Simulation summary

* second transition state for Ge–O bond cleavage in GeCl2(OH)-OGeH3 (GeO2 cluster model) by HF in aqueous solution, 3 further explicit waters, etchant at 1 mol/L, associative path; at this point: H transfer: ωB97M-V/SMD//B3LYP-D4 Wiberg bond index (WBI) for the Ge-O bond to the departing group 0.62, intrinsic atomic orbital (IAO) charge on the Ge center 1.48 e, IAO-derived partial atomic charge on the O being displaced -0.80 e
* second intermediate in the aqueous cleavage of the Ge-O bond of Ge(OH)3-OSi(OH)3 (a cluster model of SiGe's oxide) by HF with H3O⁺, 3 further explicit waters, etchant at 1 mol/L, its parts already together, associative path; at this point: adduct: ωB97M-V/SMD//B3LYP-D4 Wiberg bond index (WBI) for the Ge-O bond to the departing group 0.36, intrinsic atomic orbital (IAO) charge on the Ge center 1.80 e, IAO-derived partial atomic charge on the O being displaced -0.85 e, bond order (Wiberg) of the new Ge–F linkage 0.54
* third transition state in the aqueous cleavage of the Ge-O bond of Ge(OGeH3)(OH)2-OGeH3 (a cluster model of GeO2) by water, 3 further explicit waters, in pure water, associative path; at this point: H transfer: ωB97M-V/SMD//B3LYP-D4 Wiberg bond index (WBI) for the Ge-O bond to the departing group 0.58, intrinsic atomic orbital (IAO) charge on the Ge center 1.70 e, IAO-derived partial atomic charge on the O being displaced -0.83 e
* first intermediate in the aqueous cleavage of the Ge-O bond of GeF3-OSiH3 (a cluster model of SiGe's oxide) by HCl, 3 further explicit waters, etchant at 1 mol/L, its parts already together, associative path; at this point: adduct: ωB97M-V/SMD//B3LYP-D4 Wiberg bond index (WBI) for the Ge-O bond to the departing group 0.68, intrinsic atomic orbital (IAO) charge on the Ge center 1.70 e, IAO-derived partial atomic charge on the O being displaced -0.95 e, bond order (Wiberg) of the new Ge–Cl linkage 0.85
* fifth transition state in the aqueous cleavage of the Ge-O bond of Ge(OH)F2-OGe(OH)3 (a cluster model of GeO2) by HF, 3 further explicit waters, etchant at 1 mol/L, associative path; at this point: Ge-O breaks: ωB97M-V/SMD//B3LYP-D4 Wiberg bond index (WBI) for the Ge-O bond to the departing group 0.09, intrinsic atomic orbital (IAO) charge on the Ge center 1.84 e, IAO-derived partial atomic charge on the O being displaced -0.83 e
* intermediate minimum on the reaction profile for Ge–O scission by the F⁻ anion in the water-solvated GeO2 model cluster Ge(OH)3-OGe(OH)3, 3 further explicit waters, etchant at 1 mol/L, associative path; at this point: adduct: ωB97M-V/SMD//B3LYP-D4 Wiberg bond index (WBI) for the Ge-O bond to the departing group 0.57, intrinsic atomic orbital (IAO) charge on the Ge center 1.76 e, IAO-derived partial atomic charge on the O being displaced -0.94 e, bond order (Wiberg) of the new Ge–F linkage 0.46
* third transition state in the aqueous cleavage of the Ge-O bond of Ge(OH)3-OGe(OH)3 (a cluster model of GeO2) by acid hydrolysis with H3O⁺, 3 further explicit waters, etchant at 1 mol/L, associative path; at this point: H transfer: ωB97M-V/SMD//B3LYP-D4 Wiberg bond index (WBI) for the Ge-O bond to the departing group 0.36, intrinsic atomic orbital (IAO) charge on the Ge center 1.76 e, IAO-derived partial atomic charge on the O being displaced -0.77 e
* second intermediate in the aqueous cleavage of the Ge-O bond of Ge(OH)2F-OSiH3 (a cluster model of SiGe's oxide) by H3PO4, 3 further explicit waters, etchant at 1 mol/L, associative path; at this point: adduct: ωB97M-V/SMD//B3LYP-D4 Wiberg bond index (WBI) for the Ge-O bond to the departing group 0.42, intrinsic atomic orbital (IAO) charge on the Ge center 1.79 e, IAO-derived partial atomic charge on the O being displaced -0.84 e